DFT results

Q: What does DFT (r2SCAN) give for SrCaN (strontium calcium nitride) (No. 13) (2 + 2 superlattice)?
A: The average distance from Ca to its 3 nearest neighbors is 2.436 angstrom and the average distance from Sr to its 3 nearest neighbors is 2.596 angstrom.

Q: What does PET-OMAD-S+D3(BJ) (machine-learned potential) give for a sheet of indium(II) telluride (InTe) (two layers, parallel, Te over Te)?
A: The bilayer binding energy is 0.306 J m-2.

Q: What does DFT-PBEsol give for intermetallic CrMo (No. 65) (1 + 1 superlattice)?
A: The ρ_calc is 9.166 g/cc, the average nearest-neighbor distance ⟨dNN⟩ is 2.567 angstrom, the unit-cell parameter a is 3.012 angstrom, the lattice parameter b is 4.281 angstrom, the c is 4.157 angstrom and the average distance from Cr to its 8 nearest neighbors is 2.592 angstrom.

Task: estimate the WC result for intermetallic CoNiCu (No. 156).
Answer: density of states within about 0.4 eV of the Fermi energy 1.006 states/eV per atom, DOS spin polarization near EF -64.68 % and highest spin magnetic moment among all atomic sites 1.648 Bohr magnetons